Calculations on the Σ37 (610)[001] symmetric tilt grain boundary in rock-salt TiN with PBEsol (remark: not checked against measurements; the work of separation may be too high; may not be converged) yield a work of separation of 1.43 J/m2.
With r2SCAN, we obtain for the Σ87 (11 -7 2)[11-2] symmetric tilt grain boundary in bcc W (remark: not checked against measurements) a work of separation of 4.92 J/m2.
With PBEsol, we obtain for the Σ19 (116)[1-10] symmetric tilt grain boundary in fcc Cu (remark: not checked against measurements; a lower structure may exist; the work of separation may be too high; may not be converged; the cut leaves faces that lie above the crystal's plain ones; may depend on the cell's size) a work of separation of 3.25 J/m2.
Calculations on the Σ11(332)[1-10] STGB in bcc Mo with PBEsol (remark: not checked against measurements) yield a work of separation of 4.91 J/m2.
Calculations on the Σ13 (510)[001] symmetric tilt grain boundary in C11b MoSi2 with RPBE (remark: not checked against measurements) yield a work of separation of 3.40 J/m2.
Calculations on the fcc Al Σ11[1-10](995)/(-3 -3 13) ATGB with RPBE (remark: not checked against measurements; a lower structure may exist) yield a work of separation of 1.38 J/m2.
Calculations on the CsCl-type RhAl(110)/8 N atoms per nm²/CsCl-type RhAl(110) junction (sequence from the lowest layer up, close-packed atomic rows parallel to each other) with r2SCAN (remark: this method missed its lab check; an idealized interface) yield a work of separation at the weakest cut of 2.52 J/m2.
Calculations on the (1 1 -2 12)[1-100] symmetric tilt grain boundary in hcp Ru with RPBE (remark: not checked against measurements) yield a work of separation of 3.55 J/m2.